Computed values

| Compound | Symmetry | Case | Theory | Remark | Result |
|---|---|---|---|---|---|
| MgCd2Zn3O6 | R3 | - | hybrid DFT (HSE06) | - | computed smallest direct gap 2.254 eV; hole mass (harmonic mean over directions) 0.794 m_e |
| VNbAs2P2 | Cm | - | DFT (r2SCAN) | - | density 6.136 g/cm³; mean distance to the nearest neighbour 2.480 Å; lattice constant a 8.966 Å; lattice constant b 3.281 Å; lattice constant c 7.534 Å; β of the conventional cell 119.7 ° |
| Sn2Te | P63/mmc | - | hybrid DFT (HSE06) | - | volume 30.0 Å³/atom |
| HfZr2TiN4 | P-6m2 | - | DFT (PBEsol) | without LO-TO splitting | top optical phonon 666 cm-1 |
| Cs3Au2I | Immm | - | DFT (LDA) | - | lowest optical phonon at the zone centre (negative if imaginary) 17.19 cm⁻¹ |
| MnFe2Co3 | P4/mmm | (110) plane strained biaxially by -1.2% | DFT (LDA) | - | density of states within about 0.2 eV of the Fermi level 0.354 states/eV per atom; spin polarisation near the Fermi level 17.77 %; largest spin moment on one atom 3.289 μB |
| InGaAlBP4 | I-4 | - | DFT (r2SCAN) | - | density 3.778 g/cm³; mean distance to the nearest neighbour 2.177 Å; lattice constant a 5.352 Å; lattice constant c 10.62 Å; mean distance from Ga to its 4 nearest neighbours 2.349 Å; mean distance from In to its 4 nearest neighbours 2.502 Å |
| FeNbO4 | F222 | - | DFT (PBEsol) | - | largest spin moment on one atom 3.602 μB |
| Au2B | P63/mmc | - | MS-B86bl | - | density of states within about 0.2 eV of the Fermi level 0.316 states/eV per atom |
| K2NbSbO6 | Fm-3m | - | DFT (PBEsol) | doubtful | hole mass (harmonic mean over directions) 1.333 m_e |
| CaMg3SnN4 | Cm | - | DFT (LDA) | - | computed smallest direct gap 0.937 eV |
| KSbO2 | C2/c | - | DFT (r2SCAN) | - | volume 18.8 Å³/atom |
| NaMg2InSe3S | Cm | - | DFT (r2SCAN) | doubtful | hole mass (harmonic mean over directions) 0.722 m_e |
| CsKH2S2 | Pm | (100) plane strained biaxially by -2% | DFT (PBEsol) | - | volume 26.0 Å³/atom |
| B3GaN4 | P3m1 | - | DFT (LDA) | - | volume 7.0 Å³/atom |
| BaHBrCl | Pm | (001) plane strained biaxially by +0.5% | r²SCAN+D4 | - | volume 27.0 Å³/atom |